Simulation summary

compound, space group, system, functional, result
wurtzite InSb, -, +1.5% uniaxial strain along [1-100], DFT (r2SCAN), strain energy 1.407 meV atom⁻¹; axial stress under uniaxial loading (tensile positive) 0.862 GPa
GeSiW, #63, +1.6% uniaxial strain along [100], PET-OMAD-S (machine-learned potential), strain energy 4.312 meV atom⁻¹; axial stress under uniaxial loading (tensile positive) 6.014 GPa
rock salt BaS, -, +2% uniaxial strain along [110], PET-OMAD-S (machine-learned potential), strain energy 1.978 meV atom⁻¹; axial stress under uniaxial loading (tensile positive) 1.005 GPa
AgAlCd2S4, #31, +2% biaxial strain in the (001) plane, MACE-MPA-0 (machine-learned potential), strain energy 5.274 meV atom⁻¹; mean in-plane stress (negative in compression) 1.721 GPa
In2MgO6Zn2, #160, "+2.4% biaxial strain in the (0001) plane, other dimensions held", MACE-MPA-0+D3(BJ) (machine-learned potential), strain energy 14.83 meV atom⁻¹; mean in-plane stress (negative in compression) 7.143 GPa
InTe, -, "nanosheet, -2% biaxial strain in its plane", DFT (PBE), strain energy 6.141 meV atom⁻¹; mean in-plane stress (σ_xx + σ_yy)/2 (negative in compression) -1.146 N/m
Hf2N3Zr2, #160, +1.6% biaxial strain in the (0001) plane, PET-OMat-S (machine-learned potential), strain energy 8.939 meV atom⁻¹; mean in-plane stress (negative in compression) 6.362 GPa
Fe2S3, R-3c, +3% uniaxial strain along [0001], DFT (PBE), strain energy 6.614 meV atom⁻¹; axial stress under uniaxial loading (tensile positive) 4.571 GPa
GeN4Si2, #160, +3% uniaxial strain along [0001], GFN1-xTB (tight binding), strain energy 10.14 meV atom⁻¹; axial stress under uniaxial loading (tensile positive) 11.25 GPa
NaH, Fm-3m, +1.2% uniaxial strain along [001], DFT (LDA), strain energy 0.296 meV atom⁻¹; axial stress under uniaxial loading (tensile positive) 0.605 GPa
CIn2Te, #160, +0.75% uniaxial strain along [0001], SevenNet-l3i5 (machine-learned potential), strain energy 0.286 meV atom⁻¹; axial stress under uniaxial loading (tensile positive) 0.479 GPa
t-O2Zr, -, "+3% biaxial strain in the (110) plane, other dimensions held", PET-OMat-S (machine-learned potential), strain energy 22.99 meV atom⁻¹; mean in-plane stress (negative in compression) 9.684 GPa